amorphous InGaZnO4 of low density (5.24 g/cm³), Ga atom (neighbours O at 1.84, 1.85 and 1.85 Å; nearest metal Ga at 2.77 Å; 1.82 Å from the defect) at an O vacancy (charge +1; the missing O was bonded to 2 Ga and 1 Zn; nearest metals Ga at 1.6 Å, Ga at 1.8 Å, Zn at 2.0 Å, Zn at 3.1 Å and Ga at 3.7 Å) by DFT-r2SCAN (remark: not checked against measurements; a learned potential made the glass; this method's Ga and In couplings were 30 to 70% too small in two measured radicals; the isotropic part lacks core polarization; this form is never the stable one in HSE06) → isotropic ⁶⁹Ga hyperfine interaction A_iso 598 MHz, ⁶⁹Ga principal hyperfine coupling (smallest in magnitude) 546 MHz, principal ⁶⁹Ga hyperfine coupling constant of intermediate magnitude 549 MHz, principal value of A(⁶⁹Ga) with the largest magnitude 698 MHz
SnO2:Br (P42/mnm, 2.08% of the O sublattice, [Br] = 1.1×10²¹ cm⁻³), periodic array of neutral dopants, at the undoped r2SCAN lattice, site symmetry m, no spin-orbit coupling by HSE06 on r2SCAN geometries (remark: not checked against measurements; another form is close in energy, and other methods may prefer it) → EF relative to the CB edge (undoped host, rigid bands, equal number of added electrons) 1.317 eV, DOS at the Fermi level in the rigid-band approximation (undoped host, same electron density) 1.7e+21 per eV per cm³
cobalt disilicide (CoSi2) in Fm-3m, cubic, substrate-free layer, 0.75 nm thick, parallel to the (110) plane, slab of 4 atomic layers, ordered O adlayer (5 atoms/nm²) on the top surface, 300 K, transport along [1-10] by DFT-r2SCAN (remark: not checked against measurements) → conductance per unit width in the ballistic limit (Fermi energy shifted by -0.2 eV) 6.39 G₀/nm, conductance per unit width in the ballistic limit (Fermi energy shifted by -0.1 eV) 6.07 G₀/nm, conductance per unit width in the ballistic limit (Fermi energy shifted by +0.1 eV) 6.39 G₀/nm, conductance per unit width in the ballistic limit (Fermi energy shifted by +0.2 eV) 6.42 G₀/nm
nickel monosilicide (NiSi) in Pnma, orthorhombic, substrate-free layer, 0.67 nm thick, parallel to the (010) plane, slab of 4 atomic layers, ordered H adlayer (3.5 atoms/nm²) on the top surface, 300 K, transport along [001] by DFT-r2SCAN (remark: not checked against measurements) → conductance per unit width in the ballistic limit (Fermi energy shifted by -0.2 eV) 2.73 G₀/nm, conductance per unit width in the ballistic limit (Fermi energy shifted by -0.1 eV) 2.76 G₀/nm, conductance per unit width in the ballistic limit (Fermi energy shifted by +0.1 eV) 2.54 G₀/nm, conductance per unit width in the ballistic limit (Fermi energy shifted by +0.2 eV) 3.61 G₀/nm
a regular O atom near the interface of amorphous Al2O3 on amorphous InGa3Zn2O8, 3.0 Å into the amorphous Al2O3 from interface 1, total charge +1, reaction: O-H → H on another O, sought towards the channel's middle by HISS (remark: one path at one site in one model; not checked against measurements) → forward activation energy 0.77 eV, backward barrier 0.44 eV, reaction energy, ΔE 0.33 eV
SrPdIn2 in Cmcm, orthorhombic, structure optimized with r2SCAN, axes chosen so that b > c > a by HSE06 + Boltzmann transport with a constant mean free path (remark: the same calculation in r2SCAN missed its lab check) → weak-field ordinary Hall coefficient at 295 K with the magnetic field along the a axis -4.02 ×10⁻¹⁰ m³/C, ordinary RH (B ∥ b, B → 0, 295 K) 5.75 ×10⁻¹⁰ m³/C, 295 K low-field ordinary Hall coefficient (B along c, electrons negative, holes positive) 2.03 ×10⁻¹⁰ m³/C, directionally averaged low-field Hall coefficient R0 at T = 295 K 1.25 ×10⁻¹⁰ m³/C
SiCl4 + H2O2 → SiCl3OOH + HCl protolysis transition state in the gas phase, singlet pathway by ωB97X-D3(BJ) → imaginary frequency magnitude 556 cm⁻¹, Hirshfeld partial charge summed over the first reactant's atoms -0.14 e
thiophene adsorbed on amorphous SiO2 with 4.1 F per nm², undissociated, 0.69 molecules/nm² by r2SCAN+rVV10 (remark: one small patch, and a learned potential made the glass; the surface is metastable, as it has a lower form) → shortest nonbonded S···O distance between adsorbate S and surface O 3.44 Å
vitreous Ta3N5, one H2O molecule, static, min.-energy site, 1 cell, d(center–nearest atom) = 2.25 Å in pristine glass, min. contact d(H···N) = 1.71 Å by r2SCAN+rVV10 (remark: a learned potential made the glass; for the intact gas, which may also react with the glass) → net AIM charge on the molecule -0.03 e, maximum bond length in the molecule 1.016 Å, maximum displacement magnitude among the glass matrix atoms 0.51 Å, glass-network distortion energy ΔE_dist 0.65 eV
gaseous [InCl3]2, name: indium trichloride dimer by r2SCAN-D4//ωB97X-D3(BJ) (remark: not checked against measurements) → vertical ionization energy 10.56 eV, adiabatic ionisation energy 10.05 eV, vertical electron affinity (VEA) 1.59 eV, AEA 2.87 eV, anion vertical detachment energy 4.40 eV
δ′-NbN in P63/mmc, r2SCAN structure by DFT-HSE06 → average carrier speed at the Fermi level 5.34 ×10⁵ m/s
SrF2(111), reaction Sr(acnac)* + F* → Sr vacancy + SrF(acnac)(g) (acnac = 4-iminopent-2-en-2-olate) at a top Sr atom (originally bonded to 7 F), lateral cell area of 1.29 nm² by RPBE//r2SCAN+rVV10 (remark: not checked against measurements) → etch product desorption energy 3.66 eV
reaction cyclo[C(CH3)(SiI)CHCHCHCH]* → (MeCp)* + SiI* on Si-terminated ZrSi2(021) (axes c < a < b) by rev-vdW-DF2 → carbon-silicon distance in the activated complex (bond being broken) 2.30 Å, magnitude of the imaginary frequency at the transition state in the rigid-slab approximation 142 cm⁻¹, net adsorbate charge at the transition state from Bader analysis -0.70 e, ZPVE correction to the forward barrier height -0.05 eV
reactant complex of the gas-phase reaction Mo(MeCp)(CO)(NO) + HOSiH2OSiH2OH → MoH(OSiH2OSiH2OH)(MeCp)(CO)(NO), singlet; second reactant: a molecular model of a pair of neighbouring silanols; surface modeled: silica by ωB97X-D3(BJ) → length of the H–O bond that is cleaved in the reaction 0.97 Å, MBO(H–O) for the bond broken during the reaction 0.91, Mo-H bond distance (bond that forms during the reaction) 3.76 Å, MBO of the Mo–H bond that forms in the reaction 0.00, Mo-O bond distance (bond that forms during the reaction) 3.37 Å, MBO of the Mo–O bond that forms in the reaction 0.00
rock-salt magnesium oxide, point defect Cl_{O}, charge state +1, free-carrier scattering neglected, defect concentration 1 × 10²⁰ cm⁻³ by r2SCAN + T-matrix and Boltzmann transport (remark: this method missed its lab check on dopants that give free carriers; the defect's scattering is probably a little low) → average inverse relaxation time for phonon-defect scattering at 2 THz 0.11 ns⁻¹, average inverse relaxation time for phonon-defect scattering at 3 THz 0.63 ns⁻¹, average inverse relaxation time for phonon-defect scattering at 4 THz 2.5 ns⁻¹, average inverse relaxation time for phonon-defect scattering at 6 THz 32 ns⁻¹, average inverse relaxation time for phonon-defect scattering at 8 THz 170 ns⁻¹, average inverse relaxation time for phonon-defect scattering at 12 THz 190 ns⁻¹
antimonselite (antimony triselenide), point defect P_{Sb}, Wyckoff position 4c, coordinated by 6 Se at an average distance of 2.95 Å by r2SCAN+rVV10 with HSE06 band edges (remark: a charge may not be stable; a further charge may be stable) → most positive stable charge 2 e, lowest value of q among the stable charge states -2 e
boron nitride (BN) in F-43m, cubic, point defect F_{i}, charge state +1, free-carrier scattering neglected, defect concentration 1 × 10²⁰ cm⁻³ by r2SCAN + T-matrix and Boltzmann transport (remark: this method missed its lab check on dopants that give free carriers; the defect's scattering is probably a little low) → κL reduction at 300 K 45 %, defect-induced thermal resistivity at 300 K 1.0 m K/kW
F-for-O substitution in amorphous In-Ga oxide with 3 In to every 1 Ga, at an O position whose bonds measured 1.84 and 1.98 Å to Ga and 2.24 and 2.43 Å to In before the defect was created by HSE06 (relaxed in HSE06) (remark: a learned potential made the glass; not checked against measurements; one site in one model) → trap depth Ec − Et (1-/1+) -1.34 eV
monoclinic (P21/c) ZrO2 with Sr on 6.25% of the cation sites and compensating vacancies on 3.12% of the O sites, with the dopants filling adjacent cation planes in turn, normal to the polar phase's b axis, stress-free, Zr30Sr2O62 cell by HSE06 on r2SCAN+rVV10 geometries (remark: not checked against measurements) → energy relative to the polar o-phase (Pca2_1) -32.0 meV per formula unit
Mo/O/Mo sandwich with bcc (110) leads and an O coverage of 44.5 atoms/nm², bottom-to-top order, close-packed directions parallel by r2SCAN + Landauer transport (remark: this method missed its lab check on sharp joins of pure metals; an idealized interface; a lower structure may exist) → areal resistance 12.3 fΩ m², mean electron reflection probability 93.4 %, ballistic Landauer conductance per unit area 0.07610 ×10¹⁵ S/m²
bare Ru(0001) versus methylated amorphous SiO2 (SiOCH model) with 2.8 Si-CH3 per nm² and 1.4 OH per nm², initial uptake of (1,3-cyclohexadiene)(p-cymene)ruthenium after the inhibitor acetic acid (100 Pa; a full layer wherever it stays), gas-phase precursor at a pressure of 10 Pa by transition-state theory on optB88-vdW//r2SCAN+rVV10 (no better than guessing on published processes) (remark: r2SCAN+rVV10 missed its lab check on sticking probabilities; first steps on ideal surfaces, not a film's selectivity; one patch of a glass that a learned potential made; the limits are for a further step that takes 1 s or no time; the slab may have a lower form; this approach missed its lab check on selectivity; uptake on Ru(0001) is rough; uptake on SiOCH is rough) → lower limit of the common logarithm of the Ru(0001)-to-SiOCH uptake-rate ratio at 350 °C -11.2, upper limit of log10 of the uptake rate on Ru(0001) over that on SiOCH at 350 °C -8.9
otherwise hydrogen-terminated Si(110) surface, reaction GeH3Cl(g) → GeH3* + Cl* (dissociative adsorption) at two bonded surface atoms (bare Si and bare Si), 1.25 nm² slab cell by HSE06-D3(BJ)//r2SCAN+rVV10 with a ωB97M-V cluster correction (remark: not checked against measurements) → adsorption energy before reaction, E(adsorbed) − E(separated) -0.64 eV, product energy referenced to the separated reactants -2.88 eV
CuAl2 in I4/mcm, interstitial Al by RPBE + transition-state theory with r2SCAN vibrations (remark: the same calculation in r2SCAN missed its lab check on diffusion in compounds; its lowest form is Al on Cu's site plus Cu interstitial) → lg D of the migrating defect in the [001] direction (c axis), D in cm² s⁻¹, 300 °C -9.2
B-substituted wurtzite GaN (6.25% cation-site substitution), stress-free, single Ga45B3N48 special quasirandom structure, collective polarization reversal through the hexagonal-BN-like intermediate by DFT-PBEsol (remark: not checked against measurements) → transition-state energy for polarization switching, relative to the initial polar state 437.8 meV per formula unit, ΔE(reversed − initial), same dopant site occupancy 0.0 meV per formula unit
TiN(001)/a-Al2O3/TiN(001) MIM structure with 5.2 added oxygen atoms per nm², N atom (bonded to 6 Ti at 2.07 to 2.42 Å; 2.2 Å into the electrode from the electrode's outer plane) in a stack by LAK ΔSCF on r2SCAN geometries (remark: atoms' shifts narrowly missed their lab check; one small model of the interface; the stack has a lower, rebuilt form) → N 1s binding energy relative to the Fermi level, calibrated to one measured line 396.84 eV, N 1s core-level shift relative to the mean binding energy inside the electrode -0.40 eV
bixbyite In2O3 in Ia-3, Pt on In's site, charge +1, on the In site with 6 O at 2.18 Å by DFT-r2SCAN (remark: such values missed their lab check, which had only other elements) → In 3d binding-energy shift from the defect-free crystal in the initial-state approximation (average of 6 atoms 3.4 Å from the defect center) 0.37 eV, In 3d binding-energy shift from the defect-free crystal in the initial-state approximation (average of 4 atoms 3.8 Å from the defect center) 0.38 eV
dissociation of Mo(NH2)F4* into MoF4* and NH2* on Mo/N-terminated β-Mo2N(001) by optB88-vdW//rev-vdW-DF2 (remark: the same calculation in rev-vdW-DF2 missed its lab check; the program warned about an electronic state) → forward activation barrier from the adsorbed reactant 0.97 eV
solid Nb(C5H4tBu)2Cl2, crystallizing as discrete molecules in P212121, with Z = 4 for the primitive cell by r2SCAN+rVV10//rev-vdW-DF2 (remark: the same calculation in rev-vdW-DF2 missed its lab check on differences between like compounds) → magnitude of the static lattice energy (vibrations neglected) 162.0 kJ mol⁻¹, subl. enthalpy (298 K, ΔE_static − 2RT approximation) 157.0 kJ mol⁻¹
gas-phase dissociation GaMe2(dmp) → GaMe(dmp) + CH3, dmp: 3-dimethylaminopropyl by PBE0-D3(BJ)//ωB97X-D3(BJ) (remark: not checked against measurements) → BDE at 0 K 3.21 eV
O interstitial in amorphous In-Ga-O (In:Ga = 1:5), charge -2, as an oxide ion, with O bonded to Ga at 1.84 Å, In at 2.06 Å, In at 2.08 Å by DFT-r2SCAN (remark: a learned potential made the glass) → highest harmonic LVM wavenumber of the defect in a rigid host 699 cm⁻¹, Bader charge q_Bader of that O -1.28 e
amorphous Ta2O5 film surface with an areal OH density of 4.7/nm², reaction [C2H3O2]* + MoCl5 → Cl* + [C2H3O2]MoCl4* at a full inhibitor layer of acetic acid (bound by AcOH + OH* → C2H3O2* + H2O; 3.9 per nm²), less one molecule per cell,, 1.27 nm² periodic slab, gas held at 10 Pa by transition-state theory on rev-vdW-DF2//r2SCAN+rVV10 (remark: not checked against measurements; a higher saddle may lie on the way; an unconfirmed saddle; in the adsorbed product the ligand only bridges to the surface; one patch of a glass that a learned potential made; other bonds change too; the product can fall back, so it assumes a further step that takes 1 s; the slab has a lower form; with estimated vibrations) → log10 of the net turnover frequency in s⁻¹ at 250 °C, neglecting competing reactions -2.1, log10 of the net turnover frequency in s⁻¹ at 400 °C, neglecting competing reactions -4.1, log10 of the net turnover frequency in s⁻¹ at 550 °C, neglecting competing reactions -5.7
gas-phase electron-impact dissociative ionization e + SFBr → SBr⁺ + F + 2e by B2GP-PLYP-D3(BJ)//ωB97X-D3(BJ) (remark: not checked against measurements) → thermochemical onset at 0 K 12.62 eV